Simulation summary

r²SCAN+rVV10 predicts that Dy6MoO12 (R-3, no. 148) (remark: 4f moments left out) has a total magnetic moment per atom of 0.00 μB per atom.

DFT-HSE06 predicts that LiRhSnO4 (Imma, no. 74) has a total magnetic moment per atom of 0.00 μB per atom.

DFT-r2SCAN gives MgTi5N6 (C2/m, no. 12) a total magnetic moment per atom of 0.00 μB per atom.

DFT-r2SCAN predicts that Ir5Sn7 (I4mm, no. 107) has a total magnetic moment per atom of 0.00 μB per atom.

r²SCANh predicts that NaLuO2 (R-3m, no. 166) has a total magnetic moment per atom of 0.00 μB per atom.

DFT-r2SCAN predicts that NaYSiO4 (Pnma, no. 62) has a total magnetic moment per atom of 0.00 μB per atom.

DFT-r2SCAN predicts that La4As3Se (Cmmm, no. 65) has a total magnetic moment per atom of 0.00 μB per atom.

r²SCAN+rVV10 predicts that chalcopyrite AgInS2 (I-42d, no. 122) has a total magnetic moment per atom of 0.00 μB per atom.

r²SCAN+rVV10 gives Ti8C3N4 (P4_332, no. 212) a total magnetic moment per atom of 0.00 μB per atom.

DFT-r2SCAN predicts that Rb3DyNb2O8 (P-3m1, no. 164) (remark: 4f moments left out) has a total magnetic moment per atom of 0.00 μB per atom.

DFT-r2SCAN gives RbInO2 (R-3m, no. 166) a total magnetic moment per atom of 0.00 μB per atom.

DFT-r2SCAN predicts that SrAuP (P6_3/mmc, no. 194) has a total magnetic moment per atom of 0.00 μB per atom.

DFT-HSE06 predicts that La3Si6N11 (P4bm, no. 100) has a total magnetic moment per atom of 0.00 μB per atom.

DFT-r2SCAN predicts that YAl (Cmcm, no. 63) (remark: the magnetic order is undecided) has a total magnetic moment per atom of 0.20 μB per atom.

DFT-r2SCAN predicts that Ga2SnO4 (Ama2, no. 40) has a total magnetic moment per atom of 0.00 μB per atom.

DFT-HSE06 predicts that LaYO2(O2) (P2_1/m, no. 11) has a total magnetic moment per atom of 0.00 μB per atom.

DFT-r2SCAN gives CsPd4Sb12 (Im-3) a total magnetic moment per atom of 0.00 μB per atom.

r²SCAN+rVV10 gives SrLu2Se4 (Pnma, no. 62) a total magnetic moment per atom of 0.00 μB per atom.

r²SCAN+rVV10 gives two-layer pseudowollastonite (CaSiO3) a total magnetic moment per atom of 0.00 μB per atom.

DFT-r2SCAN gives CrNi6Ga (P4/mmm, no. 123) a total magnetic moment per atom of 0.17 μB per atom.

DFT-r2SCAN predicts that Ag3SnP7 (P2_1/m, no. 11) has a total magnetic moment per atom of 0.00 μB per atom.

DFT-r2SCAN predicts that Dy2CO (R-3m, no. 166) (remark: 4f moments left out) has a total magnetic moment per atom of 0.00 μB per atom.

r²SCAN+rVV10 predicts that SrGa2Se2S2 (Fddd, no. 70) has a total magnetic moment per atom of 0.00 μB per atom.

DFT-r2SCAN predicts that LaPdSbO6 (P312, no. 149) has a total magnetic moment per atom of 0.00 μB per atom.

r²SCAN+rVV10 gives Bi4SeS2 (R-3m, no. 166) a total magnetic moment per atom of 0.00 μB per atom.

DFT-r2SCAN gives OsAl3 (P42/mnm) a total magnetic moment per atom of 0.00 μB per atom.

r²SCAN+U predicts that spinel Ni2GeO4 has a total magnetic moment per atom of 0.00 μB per atom.

HSE06+D3 gives tetragonal BiOCl (P4/nmm) a total magnetic moment per atom of 0.00 μB per atom.

DFT-PBEsol gives C49 HfSi2 (Cmcm) a total magnetic moment per atom of 0.00 μB per atom.

DFT-PBEsol gives K3ScV2O8 (P-3m1, no. 164) a total magnetic moment per atom of 0.00 μB per atom.

r²SCAN+rVV10 gives Ag2SiTe2S (Cmc2_1, no. 36) a total magnetic moment per atom of 0.00 μB per atom.

DFT-r2SCAN gives Ni2ZnB (C2/m) a total magnetic moment per atom of 0.00 μB per atom.